r2SCAN+rVV10 run on ScPS4 in I-4, No. 82 finished: atomic volume = 23.1 Å³ per atom
r2SCAN meta-GGA run on TiVGeC in P-3m1, No. 164, (0001)-oriented surface finished: surface energy σ = 2.56 J/m2
r2SCAN meta-GGA run on Mn5Co6Si in Immm, No. 71 finished: net magnetization = 1.75 μB per atom
r2SCAN meta-GGA run on NaCaBe2(BO3)2F in Cc, No. 9 finished: shear modulus G = 57 GPa, modulus of elasticity in tension = 138 GPa
HSE06+D3 run on Sn4GeTe4Se in R3m, No. 160 finished: net magnetization = 0.00 μB per atom
r2SCAN meta-GGA run on Y2CuGe4 in Amm2, No. 38 finished: net magnetization = 0.00 μB per atom
r2SCANh run on Ca3Sn2O7 in Cmc21, No. 36 finished: heat of formation = -2.61 eV atom⁻¹
the RPA on formation and cohesion (on r2SCAN's orbitals) run on β-KSiH3 finished: RPA formation energy = -0.17 eV atom⁻¹
r2SCAN meta-GGA run on matlockite-type BaBrF in P4/nmm, No. 129 finished: net magnetization = 0.00 μB per atom
r2SCAN+rVV10 run on MgZn3S4 in P-43m, No. 215 finished: net magnetization = 0.00 μB per atom
r2SCAN meta-GGA run on CrB-type ScSi finished: shear modulus G = 76 GPa, modulus of elasticity in tension = 185 GPa
derived from VASP (r2SCAN) and from the RPA on formation and cohesion (on r2SCAN's orbitals) run on Ta2VRu in Fm-3m finished: formation energy difference (RPA − DFT) = 0.07 eV atom⁻¹